Compound, Space group, System, Functional, Remark, Result, experiment
Pd₂Au₃Ag, C2/m, -, PBEsol, -, ΔH_f -0.1 eV/atom, -
cubic perovskite BiAlO3, Pm-3m, -, TPSS, doubtful, hole conductivity effective mass (directional harmonic mean) 1.208 m₀, -
KAu5, P6/mmm, -, PBE, -, density of states within about 0.4 eV of the Fermi energy 0.227 states/eV per atom, -
Sc₂AlN₃(1 0 0), C2/m, 13.8 Å slab, PBEsol, -, nearest-neighbor distance averaged over all atoms 2.066 Å; z_max − z_min of the slab's atomic positions 12.30 Å; separation of the closest pair of atoms 1.919 Å, -
GaP, R3̄m, -, rSCAN, -, computed bandgap energy 1.0 eV, GaP (F-43m): band gap 2.26 eV (approximate)
ordered GaSb₀.₂₅As₀.₇₅, P4̄3m, -, PBEsol, -, atomic volume 24 Å^3/atom, -
PbSiGeSn, Pmm2, -, PW91, -, density of states within about 0.4 eV of the Fermi energy 0.084 states/eV per atom, -
IrPdGe₂, Pmc2₁, -, PET-OMat-S (machine-learned potential), -, ΔH_f -0.4 eV/atom, -
Ge₃N₄, I4̄3d, "neutral N vacancy defect, in the germanium-rich limit, using a cell of 28 atoms", MACE-MPA-0+D3(BJ) (machine-learned potential), -, formation enthalpy 1.7 eV, -
wurtzite CdTe(112̄0), P6₃mc, 7.0 Å slab, PBEsol+D3(BJ), -, ionization potential (IP) 5.5 eV, CdTe (F-43m): ionisation energy 5.8 eV
MnVP₂(0 1 0), Pmn2₁, 10.6 Å slab, PBE, doubtful, density of states within about 0.2 eV of the Fermi energy 0.834 states/eV per atom, -
rocksalt ThN(0 0 1), Fm3̄m, 7.7 Å slab, PBEsol, -, specific surface energy 1.4 J m-2, -
In₄NPAs₂, P1, "O substituting for N, sublattice concentration 1/4", PBE, -, a-axis lattice constant 4.226 Å; lattice parameter b 7.181 Å; cell length c 7.170 Å; average of the 4 shortest interatomic distances from the doping site 2.569 Å; relative change in volume per atom 2.304 %, -
3R-NbS₂, -, -, PET-OMat-S (machine-learned potential), doubtful: it includes the strain energy of another functional's geometry, ΔH_f -1.0 eV/atom, "NbS2 (phase not stated): formation enthalpy -356 kJ/mol, or -1.23 eV/atom (298.15 K)"
TaSiC₂, P3m1, "Al substituting for Si (site 3 of 3), sublattice concentration 1/9", LDA, -, density of states within about 0.4 eV of the Fermi energy 0.310 states/eV per atom, -
wurtzite BP(112̄0), -, 8.0 Å slab, LAK, -, ionization potential (IP) 6.0 eV, -